MgRhNi2C in P4/mmm, No. 123, constrained to the MgCoNi2C lattice | SCAN | calculated energy gap: 0.00 eV
Sn2TiS2Se4 in P-3m1 | r2SCAN+D3(BJ) | cell volume per atom: 23.9 Å^3/atom
Y2ZrTaAs2 in Immm, No. 71 | BEEF-vdW | electronic density of states near the Fermi level (within about 0.4 eV): 0.775 states/eV per atom | ΔH_mix relative to YZrAs (I4/mmm) and YTaAs (I4/mmm): 16.12 meV per atom
Mg2YCu2 in I4/mmm, No. 139 | SevenNet-0 (machine-learned potential) | formation energy per atom: -0.15 eV atom⁻¹
HfNi in P4/nmm, No. 129 | r2SCAN+rVV10 | cell volume per atom: 15.8 Å^3/atom
Mg3Zn4S7 in R3m, No. 160 | PBEsol | ε_s: 8.1
Cr2Tl in I4/mmm, No. 139 | HSE06 (remark: without LO-TO splitting) | highest optical phonon frequency at Γ: 374 cm^-1
Mn2B2Si in Cmmm, No. 65 | PBEsol+DMFT | highest long-lived on-site d-electron moment in the paramagnetic (PM) phase: 0.339 Bohr magnetons | largest unscreened (instantaneous) d-shell local moment: 1.833 Bohr magnetons | ratio of the quasiparticle effective mass to the band mass: 1.433
Mg3Hg3S4Se2 in P3m1, No. 156 | PBEsol | second-order elastic constant C44: 13.56 GPa | Poisson's ratio (Hill): 0.374 | polycrystalline longitudinal sound velocity: 3.746 km s⁻¹ | speed of sound (shear waves, polycrystal): 1.682 km s⁻¹ | θ_D from elastic constants: 193.0 K
ScAl2Si in Cmcm, No. 63 | HSE06 | lowest optical-branch frequency at the BZ center (negative for an imaginary mode): 129.8 cm^-1
Au2In2SnSb in R3m, No. 160 | AM05 | electronic density of states near the Fermi level (within about 0.2 eV): 0.343 states/eV per atom
MgHg2Te3 in Cmc21, No. 36 | BLYP (remark: doubtful: the gap is so narrow that the bands may be crossed or inverted) | calculated E_g (direct): 0.025 eV
Nb2Si in I4/mcm, No. 140 | r2SCAN-L | cell volume per atom: 16.3 Å^3/atom
Sb3AlN3P in P3m1, No. 156 | PBE0 | calculated energy gap: 0.71 eV
ScTlGeCl6 in P312, No. 149 | PET-MAD-S 1.6 (machine-learned potential) | cell volume per atom: 30.8 Å^3/atom
Lu3GeSe2 in Immm, No. 71 | PET-OMAD-S (machine-learned potential) | arithmetic mean of the Voigt and Reuss shear moduli: 22.48 GPa | Hill-averaged Young's modulus: 60.82 GPa | Poisson's ratio (Hill): 0.353 | polycrystalline longitudinal sound velocity: 3.262 km s⁻¹ | speed of sound (shear waves, polycrystal): 1.555 km s⁻¹ | θ_D from elastic constants: 184.5 K